Simulation summary

## homogeneous gas reaction GeH4 + SiCl2 → GeH3SiHCl2 (bond insertion)
PBE0-D3(BJ)//ωB97X-D3(BJ) results
remark: the same calculation in ωB97M-V missed its lab check on activation energies
activation enthalpy at 298 K (from separated reactants, singlet path): 61.8 kJ/mol